Simulation summary

The recoil ejection of O from the surface of chlorinated monoclinic HfO$_2$($\bar{1}$11) bearing 2.3 terminal Cl/nm² and 6.9 μ-Cl/nm² (O atom 2.20 Å below the topmost atom, with 3 O-Hf bonds to the surface, recoil along the outward surface normal, 1.31 nm² cell, 0 K) was studied in r2SCAN molecular dynamics (remark: not checked against measurements; it passes close to another atom; from the kinematics of one elastic head-on hit from behind, so not a sputtering threshold), where its kinematic minimum of the He ion energy for producing the threshold recoil equals 17.0 eV, its kinematic minimum of the Ne ion energy for producing the threshold recoil equals 11.0 eV, its kinematic minimum of the Ar ion energy for producing the threshold recoil equals 13.3 eV, its kinematic minimum of the Kr ion energy for producing the threshold recoil equals 20.2 eV, its kinematic minimum of the Xe ion energy for producing the threshold recoil equals 28.1 eV and its electron energy E$_e$ required to produce the threshold recoil in a head-on elastic collision equals 74.1 keV. Within r2SCAN molecular dynamics, the recoil ejection of S from the surface of S-modified Mo(110) (1.2 S nm⁻² added to the bare surface) (S recoil perpendicular to and away from the surface, outermost site, 4 S–Mo surface bonds, cell area 0.84 nm², 0 K) (remark: this method missed its lab check on differences between elements' cohesive energies; from the kinematics of one elastic head-on hit from behind, so not a sputtering threshold) is found to have a kinematic minimum of the He ion energy for producing the threshold recoil of 16.7 eV, a kinematic minimum of the Ne ion energy for producing the threshold recoil of 6.94 eV, a kinematic minimum of the Ar ion energy for producing the threshold recoil of 6.66 eV, a kinematic minimum of the Kr ion energy for producing the threshold recoil of 8.22 eV, a kinematic minimum of the Xe ion energy for producing the threshold recoil of 10.4 eV and an electron energy E$_e$ required to produce the threshold recoil in a head-on elastic collision of 88.5 keV. The recoil ejection of Ru from the surface of O-modified Ru(0001) (4.0 O nm⁻² added to the bare surface) (Ru given momentum along the outward surface normal, 9 Ru-Ru and 1 Ru-O bonds to the rest of the surface, Δz = 1.13 Å below the highest atom, 0.76 nm² cell, 0 K) was studied in r2SCAN molecular dynamics (remark: this method missed its lab check on differences between elements' cohesive energies; it probably has to squeeze past another atom; from the kinematics of one elastic head-on hit from behind, so not a sputtering threshold), where its kinematic minimum of the He ion energy for producing the threshold recoil equals 63.9 eV, its kinematic minimum of the Ne ion energy for producing the threshold recoil equals 16.9 eV, its kinematic minimum of the Ar ion energy for producing the threshold recoil equals 11.5 eV, its kinematic minimum of the Kr ion energy for producing the threshold recoil equals 9.44 eV, its kinematic minimum of the Xe ion energy for producing the threshold recoil equals 9.52 eV and its electron energy E$_e$ required to produce the threshold recoil in a head-on elastic collision equals 327 keV.